* CpNiNO/N2H4 thermal ALD process for Ni on a Ni(111) surface, doses: 10 Pa for 2 s then 100 Pa for 10 s, with 5 s purges: a mean-field microkinetic model on r2SCAN+rVV10//rev-vdW-DF2 (worse than guessing on published processes) (remark: this model missed its lab check; the model has no sink for the precursor's carbon, so any that stays limits growth; saturation is unsure, as dense layers rebuild the surface) ALD window lower temperature limit, 50–400 °C scan 350 °C
* cubic Y2O3 (space group Ia-3), Sb on Y's site, on the Y site with 6 O neighbours at a mean 2.28 Å, net spin 0 μB at charge 0 and 1 μB at charge -1, in a metastable form at charge -1: DD-r2SCAN (remark: one charge is never the lowest (negative U); the carrier changes its orbital on the way; the host also self-traps holes; from an extrapolated curve; such barriers missed their lab check, and real ones can be far lower) Marcus hole-capture barrier, q = -1 1.48 eV